{"formula": "Y2PbSnO6", "sg": "R-3", "xc": "GGA-PBEsol", "enthalpy of formation [eV/atom]": -2.46}
{"formula": "Mo4TaZr", "sg": "F-43m", "xc": "GGA-PBEsol", "enthalpy of formation [eV/atom]": -0.04}
{"formula": "CdHg2MgTe4", "sg": "P-42m", "xc": "GGA-PBEsol", "enthalpy of formation [eV/atom]": -0.37}
{"formula": "As2CsH4Rb", "sg": "Pm", "xc": "BLYP", "enthalpy of formation [eV/atom]": -0.36}
{"formula": "Si3Se4", "sg": "C2/m", "xc": "GGA-PBEsol", "enthalpy of formation [eV/atom]": -0.14}
{"formula": "AuInNi2", "sg": "P4/mmm", "xc": "optPBE-vdW", "enthalpy of formation [eV/atom]": -0.09}
{"formula": "scheelite-type AsLuO4", "xc": "MACE-MPA-0 (machine-learned potential)", "enthalpy of formation [eV/atom]": -2.54}
{"formula": "W2RuAg", "sg": "Cmmm", "xc": "PET-OMAD-S (machine-learned potential)", "enthalpy of formation [eV/atom]": 0.42}
{"formula": "Al2GeO5", "sg": "Cmcm", "xc": "GGA-PBEsol", "enthalpy of formation [eV/atom]": -2.55}
{"formula": "CdCo2Ge2", "sg": "P-3m1", "xc": "RPA@r²SCAN", "enthalpy of formation [eV/atom]": 0.10}
{"formula": "Cs4S4SeTe", "sg": "Cm", "xc": "HSE", "enthalpy of formation [eV/atom]": -0.92}
{"formula": "BaRu2Sn", "sg": "R-3m", "xc": "SCAN+rVV10", "enthalpy of formation [eV/atom]": -0.04}
{"formula": "AuCuSn", "sg": "F-43m", "xc": "GGA-PBEsol", "enthalpy of formation [eV/atom]": -0.07}
{"formula": "As2Ga3P", "sg": "Cmc21", "xc": "r²SCAN", "enthalpy of formation [eV/atom]": -0.47}
{"formula": "Se2SnTa", "sg": "P-6m2", "xc": "rev-vdW-DF2", "enthalpy of formation [eV/atom]": -0.65}
{"formula": "AlInTe3", "sg": "Cmc21", "xc": "HSE06+D3(BJ)", "enthalpy of formation [eV/atom]": -0.40}
{"formula": "F6InSbV", "sg": "P3", "xc": "LDA", "remark": "doubtful: it includes the strain energy of another functional's geometry", "enthalpy of formation [eV/atom]": -2.22}
{"formula": "Ag2CaZr2", "sg": "I4/mmm", "xc": "PET-OMAD-S (machine-learned potential)", "enthalpy of formation [eV/atom]": 0.06}
{"formula": "Mo2V", "sg": "Cmcm", "xc": "SevenNet-0 (machine-learned potential)", "remark": "doubtful: it relaxed to a cell whose proportions differ from the given one's by over 8%", "enthalpy of formation [eV/atom]": -0.06}
{"formula": "Ta2NiAl3", "sg": "R-3m", "xc": "rVV10", "enthalpy of formation [eV/atom]": -0.48}
{"formula": "AuPt5", "sg": "P-62m", "xc": "GGA-PBEsol", "enthalpy of formation [eV/atom]": 0.10}
{"formula": "Ag2HfTi", "sg": "P4mm", "xc": "r²SCAN-L", "enthalpy of formation [eV/atom]": -0.03}
{"formula": "GaAl2P3", "sg": "Immm", "xc": "r²SCAN", "enthalpy of formation [eV/atom]": -0.25}
{"formula": "Ga5In2P6Sb", "sg": "R3m", "xc": "vdW-DF2", "remark": "doubtful: it includes the strain energy of another functional's geometry", "enthalpy of formation [eV/atom]": -0.23}
{"formula": "As4MgSi2Zn", "sg": "Pc", "xc": "PBEsol+D3(BJ)", "enthalpy of formation [eV/atom]": -0.15}
{"formula": "InTi5", "sg": "P4/mmm", "xc": "r²SCAN", "enthalpy of formation [eV/atom]": -0.06}
{"formula": "AsCdGaS", "sg": "R3m", "xc": "HSE", "enthalpy of formation [eV/atom]": -0.60}
{"formula": "Ga4La2Lu3Zr", "sg": "C222", "xc": "r²SCAN", "enthalpy of formation [eV/atom]": -0.50}
{"formula": "PtSe6Sr", "sg": "P-1", "xc": "GGA-PBEsol", "enthalpy of formation [eV/atom]": -0.50}
{"formula": "Ca2CuIrN2", "sg": "Pmmm", "xc": "r²SCAN", "enthalpy of formation [eV/atom]": -0.70}
{"formula": "Al5As3O3", "sg": "Pmm2", "xc": "LDA", "enthalpy of formation [eV/atom]": -1.51}
{"formula": "Cu2SSc2Te3", "sg": "C2", "xc": "HSE", "enthalpy of formation [eV/atom]": -1.04}